Calculated properties

Crystal, Space group, System, Theory, Remark, E_f [eV]
CdSn3Zn2O6, Cm, "neutral O interstitial, 24-atom cell, from the pure elements", r²SCAN+D3(BJ), -, -1.0
trigonal Al3 Au1 Cu1 Ni1 Zr3, P3, "neutral boron in an interstitial position (Bᵢ), 27-atom cell, from the pure elements", DFT (r2SCAN), -, 0.6
monoclinic Bi1 La3 N1 P1, P2₁/m, "neutral lanthanum vacancy (V_La) (5-fold site), 24-atom cell, from the pure elements", DFT (r2SCAN), -, 5.3
tetragonal Pd3 Pt2, I4/mmm, "neutral platinum vacancy (V_Pt), 25-atom cell, Pd-rich", MACE-MPA-0 (machine-learned potential), -, 1.2
CaIn2PbBr6, R3, "neutral In vacancy (site 2 of 2), 30-atom cell, from the pure elements", LAK, doubtful: it includes the strain energy of another functional's geometry, 1.8
trigonal P2 Ti1 W1, P-3m1, "neutral interstitial titanium (Tiᵢ), 36-atom cell, from the pure elements", AM05, doubtful: it includes the strain energy of another functional's geometry, 3.0
Sr3Ca5, R-3m, "neutral Ca vacancy (site 1 of 3), 32-atom cell, Ca-rich", DFT-PBEsol, -, 1.3
TiPdGe, P-6m2, "neutral Ti-on-Ge antisite, 36-atom cell, from the pure elements", revTPSS, doubtful: it includes the strain energy of another functional's geometry, 1.9